First-principles data

| compound | case | method | remark | XPS chemical shift ΔE$_{b}$ of the O 1s level relative to its mean in the defect-free film [eV] |
|---|---|---|---|---|
| underdense amorphous InGaZnO$_{4}$ of density 5.24 g/cm³ | O atom (neighbours Ga at 1.83 Å (which has 4 O), In at 2.09 Å (5 O), In at 2.19 Å (5 O)), pristine structure from quench run 4 | LAK ΔSCF on r²SCAN geometries | not checked against measurements; a learned potential made the glass | -0.06 |